r2SCAN+rVV10 gives a full inhibitor layer of isopropanol (bound by iPrOH → C3H7O* + ½ H2) on pristine TiN(100) (inhibitor coverage 5.0 nm⁻² (molecules), 1.78 nm² cell) (remark: its electronic state is in doubt) a mean length of the O-Ti bonds to the surface of 1.83 Å, a mean Bader charge of a molecule's largest adsorbed fragment of -0.57 e and a change in the cell's dipole moment from the uninhibited surface (positive if its positive end points outward) of -0.16 e Å.
r2SCAN+rVV10 predicts that an inhibitor layer of butylphosphonic acid (bound by BuPO3H2 + OH* → PC4H10O3* + H2O) on amorphous TiO2 with 4.1 OH per nm² (1.46 nm² cell, 0.7 molecules per nm²) (remark: one patch of a glass that a learned potential made) has a mean length of the O-Ti bonds to the surface of 1.97 Å, a mean Bader charge of a molecule's largest adsorbed fragment of -0.58 e and a change in the cell's dipole moment from the uninhibited surface (positive if its positive end points outward) of 0.35 e Å.